DFT results

BiInS2 [P2_1/m]
functional: HSE06
calculated band-gap energy: 0.20 eV

AlB2-type tantalum diboride
functional: r2SCAN+rVV10
magnetic moment: 0.00 μB/atom

N4YZr4 [I4/m]
functional: r2SCAN
r2SCAN square-wire resistivity ρ (w = 8 nm, T = 300 K, any SOC correction included): 39.2 μΩ cm
Drude relaxation time at 300 K (r2SCAN, with any spin-orbit correction): 8.8 fs
phonon-limited resistivity at 77 K from the Ziman formula (r2SCAN, including any spin-orbit correction): 2.53 μΩ cm
r²SCAN intraband plasma frequency with spin-orbit coupling correction, if any: 4.13 eV
relative increase in electron-phonon resistivity with temperature at 300 K in r²SCAN (spin-orbit correction included, if any): 0.445 % per K
r2SCAN electrical resistivity anisotropy ratio (max/min, including any SOC correction): 1.49

C5Ti4W [I4/m]
functional: r2SCAN
bulk modulus K: 292 GPa

NaFe2Mo2O8(OH)·H2O [Cm]
functional: r2SCAN
E_f: -1.73 eV atom⁻¹

S4Tm3 [Cmmm]
functional: r2SCAN+rVV10, for the best-conducting or the mean polarisation
photon energy at which the imaginary part of the interband dielectric function reaches 1 (highest-conductivity polarization or polarization average): 3.33 eV
lowest plasmon energy (best-conducting or mean polarization): 1.72 eV

AlDyFe2 [P-3m1], (10-10) surface plane
functional: r2SCAN
surface energy: 1.46 J/m2

AlCo2Fe2 [R-3m]
functional: r2SCAN
largest site-resolved magnetic moment: 2.84 μ_B
saturation magnetisation μ_0M_s: 1.71 T
magnitude of the spin polarisation of the Fermi-level density of states: 24 %
lowest energy among non-FM spin configurations, referenced to FM: 178 meV per magnetic atom